DFT results

Zr3SnO8 in I-42m / MS2 (remark: doubtful: it includes the strain energy of another functional's geometry) / mixing enthalpy with respect to P42/nmc ZrO2 and P42/nmc SnO2: -9.942 meV atom⁻¹
tetragonal ZrSnO4 in I41/a / MS2 (remark: doubtful: it includes the strain energy of another functional's geometry) / mixing enthalpy with respect to P42/nmc ZrO2 and P42/nmc SnO2: -19.36 meV atom⁻¹
tetragonal ZrSn3O8 in I-42m / r²SCAN (remark: doubtful: the cell and its end members may not have kept one structure) / mixing enthalpy with respect to P42/nmc ZrO2 and P42/nmc SnO2: -6.730 meV atom⁻¹